Relaxed structures from a DFT study of the gas-phase abstraction Rh(MeCp)(chd) + O → Rh(cyclo[CH2CHCHCHCHCH])(MeCp) + OH; chd: 1,3-cyclohexadiene

They can include metastable forms and fragments. Learned potentials proposed many of the starting structures.

The products' complex (12 C, 15 H, 1 O and 1 Rh atoms, triplet), relaxed in ωB97X-D3(BJ):
29
pbc="F F F"
Rh -0.984 -0.494 0.647
C 0.372 -1.183 -2.41
H 0.461 -2.262 -2.219
H 1.324 -0.704 -2.144
H 0.212 -1.039 -3.492
C -0.762 -0.587 -1.632
C -1.967 -1.235 -1.259
H -2.202 -2.285 -1.434
C -2.81 -0.281 -0.591
H -3.807 -0.479 -0.197
C -2.145 0.978 -0.591
H -2.525 1.911 -0.177
C -0.855 0.77 -1.17
H -0.083 1.526 -1.308
C 2.535 0.58 -0.024
H 3.324 0.593 -0.784
C 2.106 -0.657 0.497
H 2.563 -1.59 0.161
C 1.048 -0.7 1.482
H 0.9 -1.617 2.056
C 0.442 0.489 1.93
H -2.391 -1.866 2.13
H -0.093 0.463 2.883
C 0.959 1.841 1.486
H 1.403 2.348 2.368
H 0.124 2.5 1.186
C 1.994 1.771 0.401
H 2.357 2.715 -0.019
O -1.502 -1.505 2.224

The reactants' complex (12 C, 15 H, 1 O and 1 Rh atoms, triplet), relaxed in ωB97X-D3(BJ):
29
pbc="F F F"
Rh 0.001 0.195 0.03
C 1.09 -2.202 2.449
H 1.443 -2.368 3.482
H 0.146 -2.746 2.309
H 1.825 -2.634 1.755
C 0.904 -0.744 2.183
C -0.29 0.005 2.373
H -1.212 -0.379 2.811
C -0.036 1.378 2.029
H -0.733 2.207 2.149
C 1.275 1.451 1.511
H 1.783 2.347 1.155
C 1.827 0.123 1.539
H 2.832 -0.152 1.218
C 0.076 1.691 -1.504
H 0.689 2.586 -1.368
C -1.243 1.618 -0.983
H -1.681 2.453 -0.431
C -1.831 0.314 -1.026
H -2.749 0.173 -0.445
C -1.691 -0.551 -2.264
H -2.441 -0.229 -3.009
H -1.925 -1.588 -1.988
C -0.262 -0.471 -2.829
H 0.196 -1.469 -2.827
H -0.256 -0.105 -3.871
C 0.6 0.449 -1.985
H 1.675 0.42 -2.191
O -0.014 -1.772 -0.272

The products' complex (12 C, 15 H, 1 O and 1 Rh atoms, triplet), relaxed in ωB97X-D3(BJ):
29
pbc="F F F"
Rh -0.608 -0.29 0.379
C -3.688 -0.012 -0.654
H -3.836 -0.808 0.091
H -3.995 0.938 -0.193
H -4.343 -0.207 -1.518
C -2.248 0.047 -1.074
C -1.468 -1.059 -1.568
H -1.823 -2.084 -1.675
C -0.151 -0.597 -1.808
H 0.694 -1.197 -2.142
C -0.108 0.8 -1.496
H 0.768 1.439 -1.596
C -1.416 1.21 -1.106
H -1.719 2.216 -0.817
C 3.008 -0.387 -0.219
H 3.755 -0.682 -0.963
C 2.232 -1.383 0.403
H 2.386 -2.439 0.167
C 1.199 -1.012 1.35
H 0.816 -1.795 2.012
C 0.976 0.347 1.665
H 0.471 0.587 2.606
H -1.24 -0.992 2.685
C 1.904 1.426 1.144
H 1.325 2.296 0.785
H 2.494 1.819 1.998
C 2.855 0.946 0.086
H 3.483 1.694 -0.41
O -1.723 -0.822 1.868

The reactants' complex (12 C, 15 H, 1 O and 1 Rh atoms, triplet), relaxed in ωB97X-D3(BJ):
29
pbc="F F F"
Rh 0.151 0.053 0.417
C 2.476 1.414 2.33
H 2.912 1.453 3.342
H 3.234 1.012 1.643
H 2.245 2.442 2.015
C 1.241 0.561 2.32
C 1.211 -0.877 2.235
H 2.081 -1.523 2.122
C -0.142 -1.291 2.292
H -0.501 -2.317 2.224
C -0.956 -0.124 2.426
H -2.044 -0.114 2.498
C -0.104 1.014 2.496
H -0.416 2.051 2.617
C -1.488 1.149 -2.013
H -1.983 2.123 -1.98
C -1.615 0.269 -0.829
H -2.404 0.521 -0.115
C -1.147 -1.056 -0.899
H -1.612 -1.801 -0.245
C -0.603 -1.6 -2.202
H -1.454 -2.105 -2.697
H 0.15 -2.38 -2.011
C -0.03 -0.529 -3.141
H 1.013 -0.309 -2.856
H 0.003 -0.919 -4.171
C -0.797 0.767 -3.095
H -0.722 1.44 -3.955
O 1.3 0.676 -0.768
